YCoSi2 [Cmcm] (on the lattice of LaCoSi2) was studied in PBEsol, where its average nearest-neighbour interatomic distance equals 2.509 Å and its ⟨d_NN⟩ (Y site, 15-fold coordination) equals 3.169 Å.

Within r2SCAN, BaPtGa [P63/mmc] (on the lattice of SrPtGa) is found to have an average nearest-neighbour interatomic distance of 2.781 Å and a ⟨d_NN⟩ (Ba site, 12-fold coordination) of 3.353 Å.

the Ag-Sn compound AgSn2 [Fm-3m] (lattice parameters set to CuSn2 values) was studied in r2SCAN, where its average nearest-neighbour interatomic distance equals 2.783 Å and its ⟨d_NN⟩ (Ag site, 8-fold coordination) equals 2.783 Å.

Lu4S3O4 [Amm2] (lattice parameters set to Y4S3O4 values) was studied in r2SCAN, where its average nearest-neighbour interatomic distance equals 2.266 Å and its ⟨d_NN⟩ (Lu site, 4-fold coordination) equals 2.229 Å.

NaAl2S3I [Cm] (-2.25% biaxial strain in (001), no Poisson relaxation) was studied in r2SCAN, where its average nearest-neighbour interatomic distance equals 2.344 Å, its d_min(Na–first shell) equals 2.694 Å and its longest Na–neighbour distance in the first coordination sphere equals 2.755 Å.

Hg4S2SeTe [Cm] was studied in PBEsol (remark: doubtful), where its average nearest-neighbour interatomic distance equals 2.592 Å, its lattice constant a equals 15.93 Å and its c-axis length equals 7.431 Å.

Within r2SCAN, the Hf-In compound Hf3In [Pm-3n] (lattice parameters set to Ta3In values) is found to have an average nearest-neighbour interatomic distance of 2.730 Å and a ⟨d_NN⟩ (Hf site, 14-fold coordination) of 3.082 Å.

Within HSE06, ordered ZnS0.6Te0.4 [C2] (uniaxial [010] strain of +3%, laterally clamped) is found to have an average nearest-neighbour interatomic distance of 2.439 Å, a d_min(Zn–first shell) of 2.387 Å and a longest Zn–neighbour distance in the first coordination sphere of 2.662 Å.

Within PBEsol, cubic CsYbCl3 (under uniaxial strain of +2.4% in the [110] direction) (remark: doubtful) is found to have an average nearest-neighbour interatomic distance of 2.860 Å, a d_min(Cs–first shell) of 3.694 Å and a longest Cs–neighbour distance in the first coordination sphere of 3.832 Å.

Within r2SCAN, the Lu-Ni-Ga compound LuNiGa [P-6m2] (lattice parameters set to LaNiGa values) is found to have an average nearest-neighbour interatomic distance of 2.707 Å and a ⟨d_NN⟩ (Lu site, 12-fold coordination) of 3.192 Å.

Within HSE06+D3, antimonselite (antimony selenide) (-3% biaxial strain in (100), no Poisson relaxation) is found to have an average nearest-neighbour interatomic distance of 2.631 Å, a d_min(Se–first shell) of 2.594 Å and a longest Se–neighbour distance in the first coordination sphere of 2.745 Å.

Within r2SCAN, ordered NbGa0.5Al1.5 [R-3m] (lattice parameters set to Hf2GaAl3 values) is found to have an average nearest-neighbour interatomic distance of 2.755 Å and a ⟨d_NN⟩ (Nb site, 16-fold coordination) of 3.102 Å.

Within HSE06, γ-CsPbI3 [Pnma] (-2.4% uniaxial strain along [100], other dimensions held) is found to have an average nearest-neighbour interatomic distance of 3.327 Å, a d_min(Cs–first shell) of 3.927 Å and a longest Cs–neighbour distance in the first coordination sphere of 4.265 Å.

L12 Ni3Co was studied in r2SCAN, where its average nearest-neighbour interatomic distance equals 2.467 Å, its lattice constant a equals 3.488 Å and its ⟨d_NN⟩ (Co site, 12-fold coordination) equals 2.467 Å.

RbLaSSe [R3m] (lattice parameters set to CsLaSSe values) was studied in r2SCAN, where its average nearest-neighbour interatomic distance equals 3.137 Å and its ⟨d_NN⟩ (Rb site, 6-fold coordination) equals 3.576 Å.

Within r2SCAN, the Mg-Sn compound MgSn [Pm-3m] (lattice parameters set to InSn values) is found to have an average nearest-neighbour interatomic distance of 3.272 Å and a ⟨d_NN⟩ (Mg site, 8-fold coordination) of 3.272 Å.

Within r2SCAN+rVV10, h-BN [P63/mmc] (+4.5% shear strain between [11-20] and [1-100]) is found to have an average nearest-neighbour interatomic distance of 1.427 Å, a d_min(N–first shell) of 1.427 Å and a longest N–neighbour distance in the first coordination sphere of 1.461 Å.

diamond cubic tin (+1% biaxial strain in (110), no Poisson relaxation) was studied in r2SCAN, where its average nearest-neighbour interatomic distance equals 2.859 Å, its d_min(Sn–first shell) equals 2.859 Å and its longest Sn–neighbour distance in the first coordination sphere equals 2.866 Å.

ordered LuTe0.5S0.5 [R3m] (lattice parameters set to Sc2TeS values) was studied in r2SCAN, where its average nearest-neighbour interatomic distance equals 2.681 Å and its ⟨d_NN⟩ (Lu site, 3-fold coordination) equals 2.603 Å.

Within r2SCAN, Rh2CdHg3 [Cmmm] (+3% uniaxial strain along [010], other dimensions held) is found to have an average nearest-neighbour interatomic distance of 2.854 Å, a d_min(Cd–first shell) of 2.897 Å and a longest Cd–neighbour distance in the first coordination sphere of 3.074 Å.

BaNi3Ag2 [P6/mmm] (on the lattice of BaPt3Ag2) was studied in r2SCAN, where its average nearest-neighbour interatomic distance equals 2.844 Å and its ⟨d_NN⟩ (Ni site, 8-fold coordination) equals 2.778 Å.

Within r2SCAN, the Mo-Ni-Ga compound MoNiGa [P-62m] (lattice parameters set to TaNiGa values) is found to have an average nearest-neighbour interatomic distance of 2.454 Å and a ⟨d_NN⟩ (Mo site, 11-fold coordination) of 2.766 Å.

the Pt-Ag-Ti-Cu compound Pt4AgTiCu4 [Pmmm] (-4.5% biaxial strain in (100), no Poisson relaxation) was studied in r2SCAN, where its average nearest-neighbour interatomic distance equals 2.572 Å, its d_min(Pt–first shell) equals 2.554 Å and its longest Pt–neighbour distance in the first coordination sphere equals 2.822 Å.

Within r2SCAN, ordered HgSe0.75Te0.25 [R3m] (lattice parameters set to Cd4Se3Te values) is found to have an average nearest-neighbour interatomic distance of 2.676 Å and a ⟨d_NN⟩ (Hg site, 4-fold coordination) of 2.704 Å.